First-principles data

With PET-OMat-S (machine-learned potential), we obtain for Ga6Ir2ZrHf3 [R3m, No. 160] a bulk modulus K of 146 GPa.
Calculations on the (11-20) surface plane of AgNiF2 [R-3m, No. 166] (7.3 Å thick) with r²SCAN yield a work function φ of 4.00 eV.
With r²SCAN+D3(BJ), we obtain for a freestanding sheet of ZrSSe [Pmn21, No. 31] (5-layer stack) an effective mass of electrons of 0.71 mₑ.
Calculations on the (100) surface of Pb2SeTe [Pmn21] (6.8 Å film) with r²SCAN yield a specific surface energy of 0.42 J/m^2.
Calculations on FeCd4OSe4 [I-4, No. 82] with r²SCAN yield a spin polarisation in the vicinity of the Fermi level of -95.14 % and a highest spin moment of any atom of 3.437 Bohr magnetons.
Calculations on a freestanding sheet of CoFCl [P21/m, No. 11] (2-layer stack) with r²SCAN yield a net spin moment of 1.00 μB per atom.
Calculations on a freestanding sheet of WTa3Se8 [Cm, No. 8] (2-layer stack) with r²SCAN yield a work function φ of 5.49 eV.
Calculations on Mo2WTaN4 [P-3m1, No. 164] with r²SCAN+rVV10 yield a DOS within ~0.4 eV of EF of 0.347 states/eV per atom.
With PBEsol, we obtain for Ni substituting for Zn in La2Rh4ZnGa3 [P-4m2] (1 in 4) a DOS within ~0.4 eV of EF of 0.554 states/eV per atom.
With HSE06, we obtain for a neutral vacant Al site (10-fold site) in Al8Fe4La [I4/mmm, No. 139] (26 atoms per supercell, pure elements as reference) (remark: doubtful: it includes the strain energy of another functional's geometry) a defect formation energy of 1.86 eV.
With PBEsol, we obtain for NiSr3Ca [Fmm2, No. 42] a DOS within ~0.4 eV of EF of 0.705 states/eV per atom.
Calculations on a neutral Si-on-Zn antisite in Zn2BaGeSi [I4mm, No. 107] (25 atoms/cell) with HSE06 yield a DOS within ~0.4 eV of EF of 0.222 states/eV per atom.
With r²SCAN+D3(BJ), we obtain for Sb substituting for N (next to 1 P) in Zn2PN3 [Cmc21] (1 in 18) a ΔE_sub of 6.09 eV.
With r²SCAN, we obtain for ReCsCl6 [R-3, No. 148] a DOS within ~0.2 eV of EF of 0.574 states/eV per atom, a spin polarisation in the vicinity of the Fermi level of 100 % and a highest spin moment of any atom of 1.410 Bohr magnetons.
With r²SCAN, we obtain for a substitutional Cl impurity at the C site in Hf3CSb [Cmcm, No. 63] (1 of 6 replaced) a ΔE_sub of 1.65 eV.
With HSE06, we obtain for a substitutional Bi impurity at the Pt site (site 3 of 3) in tetragonal AlPt3 [P4/mbm, No. 127] (1 of 24 replaced) (remark: doubtful: a label or description may not fit the structure that was computed) a ΔE_sub of 1.04 eV.
Calculations on a neutral vacant Se site (site 6 of 6) in a sheet of Ta4Co2PdSe12 (38 atoms/cell) with HISS yield an E_vac − E_VBM of 5.72 eV.
Calculations on GaIn7Se5S3 [P3m1, No. 156] with r²SCAN+D3(BJ) yield a calculated largest energy gap near the Fermi level of 0.767 eV and a calculated electronic gap between occupied and empty levels of 0.767 eV.
With PBEsol, we obtain for the (110) surface of Ag2Cr2SnS6 [C2/m] (10.3 Å film) a specific surface energy of 0.70 J/m^2.
With HSE06, we obtain for CuPd2Ta [I4/mmm, No. 139] (remark: doubtful: it includes the strain energy of another functional's geometry) an enthalpy of formation of -0.41 eV atom⁻¹.
Calculations on Al2InSe3 [C2/m, No. 12] with r²SCAN+D3(BJ) yield a mean atomic volume of 26.6 Å3/atom.
Calculations on Al2InPSb2 [P3m1, No. 156] with HSE06 yield a calculated largest energy gap near the Fermi level of 0.427 eV and a calculated electronic gap between occupied and empty levels of 0.427 eV.
Calculations on the (100) surface plane of Au2RhY [I4/mmm, No. 139] (6.0 Å thick) with LDA yield a calculated energy band gap of 0.00 eV.
Calculations on a sheet of SnZnS2 [P63mc] (1 layer) with HISS (remark: doubtful) yield a conduction band minimum below the vacuum level of 3.07 eV.
Calculations on the (110) surface of ThSi2-type YSi2 [I41/amd] (13.8 Å film) with r²SCAN yield a DOS within ~0.2 eV of EF of 0.432 states/eV per atom.
Calculations on WMo2V8Hf [P3m1, No. 156] with PBEsol yield a DOS within ~0.4 eV of EF of 0.784 states/eV per atom and a mixing enthalpy with respect to P3m1 HfV8W3 and P3m1 HfV8Mo3 of -0.983 meV per atom.
With r²SCAN, we obtain for Ti4Fe3Pd [P4/mmm] (remark: doubtful) a DOS within ~0.4 eV of EF of 0.726 states/eV per atom, a spin polarisation in the vicinity of the Fermi level of -6.49 % and a highest spin moment of any atom of 1.990 Bohr magnetons.
With MACE-MPA-0 (machine-learned potential), we obtain for a substitutional P impurity at the O site in η-Cu2Ti4O (1 of 4 replaced) a ΔE_sub of 3.93 eV.
With r²SCAN, we obtain for Nb substituting for Ta (site 2 of 2) in HfZrTa2Se8 [Cm] (1 in 4) (remark: doubtful: it includes the strain energy of another functional's geometry) a ΔE_sub of -0.12 eV.
With DD-r²SCANH, we obtain for SnCd3Se4 [I-42m, No. 121] a calculated largest energy gap near the Fermi level of 1.846 eV and a calculated electronic gap between occupied and empty levels of 1.846 eV.
With r²SCAN, we obtain for B substituting for Fe (site 1 of 2) in Fe3O4 [Amm2] (1 in 18) (remark: doubtful: the cells may differ in a second way, such as a distortion that only some of them made, so their differences needn't come from the stated change) a DOS within ~0.4 eV of EF of 0.289 states/eV per atom.
With HSE06, we obtain for NiHf2 [I4/mcm, No. 140] a calculated energy band gap of 0.00 eV. In the lab, NiHf2 (I4/mcm) shows a band gap of 0 eV (C16, a metal, no gap).